With DFT (PBEsol), we obtain for layered hexagonal (held flat) GaN with Cr on 4.17% of the cation sites (stress-free, one quasi-random Ga46Cr2N48 cell) (remark: not checked against measurements) a lattice parameter a of 3.316 Å and a lattice constant c of 4.686 Å.